PBE run on InGa3S4, sheet (remark: doubtful) finished: electron affinity χ = 3.84 eV
PBE+D3(BJ) run on InGaSeTe (R3m), free-standing 2D crystal, 1 layer (remark: doubtful) finished: electron affinity χ = 4.41 eV
HSE06@PBE run on ordered Ga₀.₅Al₀.₅N (Pmn2₁), (100) facet, 4.7 Å film finished: electron affinity χ = 3.44 eV
HSE06@PBE run on wurtzite GaAs (P6₃mc), (101̄0) facet, 6.9 Å film finished: electron affinity χ = 3.55 eV [experimental value: GaAs (F-43m): electron affinity 4.07 eV (p-type)]
PBEsol run on InAlS₃ (R3c), (112̄0) facet, 9.4 Å film finished: electron affinity χ = 4.82 eV
HSE06@PBE run on orthorhombic ZnGeN₂ (Pna2₁), (100) facet, 8.2 Å film finished: electron affinity χ = 4.20 eV
r²SCAN run on WSTe (P-3m1), sheet, 3 layers (remark: doubtful) finished: electron affinity χ = 4.75 eV
PBE run on Sc3In2N5 (C2/m), (110) surface, 9.1 Å film finished: electron affinity χ = 3.23 eV
PBE0@PBE run on alpha-SnS (Pnma), (110) facet, 3.8 Å film finished: electron affinity χ = 3.75 eV [experimental value: SnS (Pnma): electron affinity 3.65 eV (single crystal, 300 K, XPS and IPES)]
PBE run on AgCu₃O₂ (R3̄m), (0001) facet, 9.4 Å film finished: electron affinity χ = 4.45 eV
HSE06 run on hexagonal-diamond Ge, (112̄0) facet, 4.0 Å film, hydrogen-capped finished: electron affinity χ = 2.37 eV
LDA run on ordered InTe₀.₅Se₀.₅ (R3m), free-standing 2D crystal, 2 layers (remark: doubtful) finished: electron affinity χ = 5.14 eV